BiCu2AlS4 (space group I-42m) was studied in DFT-HSE06, where its computed least direct gap equals 1.59 eV, its computed band gap with spin-orbit coupling equals 0.71 eV and its computed least direct gap with spin-orbit coupling equals 1.22 eV.